Computed values

Calculations on InSbBr6 [C2] with r²SCAN+rVV10 yield an energy of formation of -0.8 eV per atom.
With r2SCAN, we obtain for YSbO4 [P21/c] (treated as non-magnetic) an energy of formation of -2.6 eV per atom.
With r²SCAN+rVV10, we obtain for YIn(BO3)2 [R-3] an energy of formation of -2.9 eV per atom.
With r2SCAN, we obtain for Os2B3 [P63/mmc] an energy of formation of -0.3 eV per atom.
With r²SCAN+rVV10, we obtain for CuV2Te4 [Fd-3m] an energy of formation of -0.4 eV per atom.
Calculations on USbSe4 [P21/m] with r²SCAN+rVV10 yield an energy of formation of -0.8 eV per atom.
Calculations on Ra4Co3O10 [P21/c] with r2SCAN yield an energy of formation of -2.0 eV per atom.
Calculations on ZrIrSn [P-62m] with r2SCAN yield an energy of formation of -0.8 eV per atom.
Calculations on YMg2Pd5 [I4/mmm] with r2SCAN yield an energy of formation of -0.8 eV per atom.
With PBEsol, we obtain for LaNi2In2 [C2/m] an energy of formation of -0.4 eV per atom.
With r²SCAN+rVV10, we obtain for CaAlBi [P4/nmm] an energy of formation of -0.3 eV per atom.
With r2SCAN, we obtain for TmIn2Sn [P4/mmm] an energy of formation of -0.4 eV per atom.
With r²SCAN+rVV10, we obtain for Cu16Hg7RhSi8Te24S8 [Cm] an energy of formation of -0.2 eV per atom.
Calculations on BaBi3 [C2/m] with r2SCAN yield an energy of formation of -0.6 eV per atom.
With r2SCAN, we obtain for MoSiB [Cmcm] an energy of formation of -0.3 eV per atom.
With r2SCAN, we obtain for Pt2Ag [Pnma] an energy of formation of 0.0 eV per atom.
Calculations on Ag3BiTe4 [C2/m] with r²SCAN+rVV10 yield an energy of formation of -0.1 eV per atom.
Calculations on Cu3MgFe2O8 [R-3m] with r²SCAN+U+rVV10 yield an energy of formation of -1.4 eV per atom.
Calculations on Mn6Si2B [P-62m] with r2SCAN yield an energy of formation of -0.3 eV per atom.
Calculations on black dioptase (copper metasilicate) [R-3] with r2SCAN yield an energy of formation of -2.1 eV per atom.
With r²SCAN+U+rVV10, we obtain for NiGeTeO6 [P-31c] an energy of formation of -1.4 eV per atom.
With r2SCAN, we obtain for Hf4N3 [R3m] an energy of formation of -1.7 eV per atom.
With r2SCAN, we obtain for Ti5C4N [R-3m] an energy of formation of -1.2 eV per atom.
Calculations on LaInS3 [Pnma] with r2SCAN yield an energy of formation of -1.6 eV per atom.